Computed values

Compound & Symmetry & Case & Method & Remark & Result \\
\hline
SiHF2 + Cl⁻ channel of DEA to gaseous SiHF2Cl & - & - & ωB97M-V//ωB97X-D3(BJ) & not checked against measurements & thermochemical threshold energy at 0 K 1.48 eV \\
aqueous-phase ligand exchange [Ni(H2O)6]²⁺ + H2PO2⁻ → [Ni(H2PO2)(H2O)5]⁺ + H2O & - & ligand, in any protonation state: hypophosphite & r2SCAN-D4/SMD//B3LYP-D4 with no outer waters & the same calculation in ωB97M-V/SMD missed its lab check; the method's mean absolute error on like measurements is 8.8 log units & log10 of the binding constant at 25 °C 7.0 \\
β-Si3N4 & P63/m & C on Si's site, charge -1, spin 1/2, about C1 symmetry & PBEsol on HSE06 geometries & this charge is never the stable one & net spin on all the C atoms 0.55 electrons; net spin on all the N atoms 0.26 electrons; net spin on all the Si atoms 0.19 electrons \\
Ti & #194 & fully relaxed (0001)[2-1-10] shear deformation & DFT (r2SCAN) & in r2SCAN the structure is unstable, or nearly so, even before it's strained & strain energy (at 21% shear strain) 95.6 meV/atom \\
Cu & #225 & Ti_Cu–Cl_Cu defect pair, 108-site cell, d_pair = 2.35 Å, site-to-site distance 2.53 Å, 4 host neighbors in common & PBEsol on rescaled r2SCAN geometries & the same calculation in r2SCAN missed its lab check on indium's pairs in Cu and Ag & binding energy (positive if they attract) 0.243 eV \\
near-interfacial V_O defect with one H atom added, a-Al2O3 on a-InGa3Zn2O8 & - & 2.6 Å into the a-InGa3Zn2O8 from interface 1 & DFT (r2SCAN) & one site in one model; the passivant doesn't stay bonded at the defect; this method missed its lab check & O-H bond length (charge state +3) 0.973 Å; harmonic O-H stretch wavenumber (charge state +3) 3595 cm-1; anharmonic O-H stretch wavenumber (charge state +3) 3381 cm-1; harmonic O-D stretch wavenumber (charge state +3) 2618 cm-1; anharmonic O-D stretch wavenumber (charge state +3) 2504 cm-1 \\
P-doped 4H-SiC (P6₃mc, 1.3×10²¹ cm⁻³, 2.78% of Si sites substituted) & - & charge-neutral periodic doping, quasicubic site bonded to 4 carbon atoms, cell fixed to the undoped r2SCAN lattice, dopant site symmetry 3m, no spin-orbit interaction & HSE06 on r2SCAN geometries & this method missed its lab check; another form is close in energy, and other methods may prefer it; the Fermi level is uncertain & Fermi level above the valence band edge 3.458 eV \\
the gas-phase ligand exchange RuF5 + AlCl3 → RuClF4 + AlCl2F & - & - & CCSD(T)//ωB97X-D3(BJ) & not checked against measurements & reaction enthalpy at 298 K -97.4 kJ/mol \\